First-principles data

With DFT (PBE), we obtain for BaSi6N8 [Imm2, #44] (-0.5% biaxial strain in the (100) plane) an electron effective mass m* of 1.09 m_e.
Calculations on Ga3Al2P4As [Cm, #8] (+3% uniaxial strain along [001]) with GLLB-SC (remark: doubtful) yield an electron effective mass m* of 0.37 m_e.
With GLLB-SC, we obtain for HfGeSi2O8 [P3m1] (at 4.5 GPa) an electron effective mass m* of 0.72 m_e.
With GFN1-xTB (tight binding), we obtain for silicon carbide (SiC) [P3m1, #156] (at 3 GPa) an electron effective mass m* of 0.60 m_e. In experiments on SiC (α, P63mc) at ambient pressure, the electron mass is 0.6 m_e (averaged effective mass).
Calculations on SnSi4C5 [R3m, #160] (+1% biaxial strain in the (10-10) plane) with GFN1-xTB (tight binding) (remark: doubtful) yield an electron effective mass m* of 0.47 m_e.
Calculations on GaB3N2As2 [Pmm2, #25] with DFT (r2SCAN) yield an electron effective mass m* of 0.43 m_e.
With DFT (r2SCAN), we obtain for Cd7ZnSe8 [P3m1, #156] (+2.4% shear strain between [11-20] and [0001]) an electron effective mass m* of 0.10 m_e.
With DFT (PBEsol), we obtain for La3NbO7 [Cmcm, #63] (remark: doubtful) an electron effective mass m* of 1.44 m_e.
With DFT (PBE), we obtain for HfZrSi2O8 [I-4m2, #119] (+2.4% uniaxial strain along [100], other dimensions held) (remark: doubtful) an electron effective mass m* of 2.29 m_e.
With DFT (PBE), we obtain for GaAlP2 [Pmn2_1, #31] (on the lattice of GaAlAs2) an electron effective mass m* of 0.10 m_e.
Calculations on yttrium niobate (YNbO4) [P2_1/c, #14] (+2.4% uniaxial strain along [001]) with revPBE (remark: doubtful: the differences between the cells may be largely numerical noise or rounding) yield an electron effective mass m* of 0.70 m_e.
With DFT (PBE), we obtain for aluminum antimonate (AlSbO4) [P3_221, #154] an electron effective mass m* of 0.49 m_e.
Calculations on Sn3SSe5 [P3m1, #156] with DFT-LDA yield an electron effective mass m* of 0.28 m_e.
Calculations on MgZn4S5 [R3m, #160] (-1.5% biaxial strain in the (0001) plane) with DFT (PBEsol) yield an electron effective mass m* of 0.18 m_e.
With DFT (r2SCAN), we obtain for SrCa3Zn2N4 [Amm2] (+1.5% biaxial strain in the (001) plane, other dimensions held) (remark: doubtful) an electron effective mass m* of 1.30 m_e.
With DFT-LDA, we obtain for hafnium germanate (HfGeO4) [Cmmm, #65] an electron effective mass m* of 0.36 m_e.
With GFN1-xTB (tight binding), we obtain for HfSi2N4 [R3m, #160] an electron effective mass m* of 2.78 m_e.
With DFT (PBEsol), we obtain for InGaAlP3 [Cm, #8] (+1.6% biaxial strain in the (100) plane, other dimensions held) an electron effective mass m* of 0.11 m_e.
With DFT (PBEsol), we obtain for zinc indium selenide (ZnIn2Se4) [Aem2, #39] an electron effective mass m* of 0.10 m_e.
With PW91, we obtain for InGaO3 [R3c] (+1.5% biaxial strain in the (11-20) plane) an electron effective mass m* of 0.14 m_e.
With revPBE, we obtain for Cd2SeS [Pmn2_1, #31] (+1% biaxial strain in the (001) plane) an electron effective mass m* of 0.09 m_e.
Calculations on a sheet of boron nitride (BN) with revPBE+D3 yield an electron effective mass m* of 0.89 m_e.
With GLLB-SC, we obtain for GaAlN2 [Pmn2_1, #31] (-1.5% biaxial strain in the (100) plane) an electron effective mass m* of 0.28 m_e.
Calculations on Al3P2As [I-4m2, #119] with vdW-DF2 (remark: doubtful) yield an electron effective mass m* of 0.37 m_e.